First-principles data

[r2SCAN meta-GGA] Au1 Cu1 Pt1 in Cmcm: ρ × λ (worst axis) = 10.5 ×10⁻¹⁶ Ω m²